Computed values

When Ta2TiGeSi5 [#5] is calculated with LAK, the density of states within about 0.2 eV of the Fermi energy is 0.224 states/eV per atom.